DFT results

Calculations on ordered Hf0.5Ti0.5Si2 (space group F222) with PET-MAD-S 1.6 (machine-learned potential) yield a K0 of 134 GPa.
With r²SCAN, we obtain for a Ge_Si center in nickel monosilicide (NiSi) (space group Pmmn) (1/16 substitution) a density of states within about 0.4 eV of the Fermi energy of 0.270 states/eV per atom.
With GGA-PBE, we obtain for Hf2SnSiO8 (space group Pmm2) (remark: doubtful) a reciprocal of the direction-averaged inverse hole effective mass of 2.442 mₑ.
With GGA-PBEsol, we obtain for a neutral Nb_Mo center in Nb2MoN3 (space group P-6m2) (24-atom host supercell, chemical potentials taken from the elemental phases) a formation energy E_f of -2.1 eV.
With HSE06@PBE, we obtain for the (11-20) surface of CaFCl (space group P63/mmc) (7.8 Å film) a computed band gap of 6.8 eV.
Calculations on a 2D sheet of 1T-platinum diselenide (N = 2 layers) with r²SCAN yield an electron affinity (EA) of 4.7 eV.
With GGA-PBE, we obtain for WRuO4 (100) (space group P-421m) (9.5-Å-thick slab) (remark: doubtful: it includes the strain energy of another functional's geometry) a surface formation energy of 1.2 J m⁻².
Calculations on a 2D sheet of WSSe (space group Cm) (N = 3 layers) with DFT-LDA (remark: doubtful) yield a me* of 0.58 mₑ.